SCAN predicts that LiNbIrAl in P-42m has a D(E) averaged from about 0.4 eV below to about 0.4 eV above E_F of 0.206 states/eV per atom.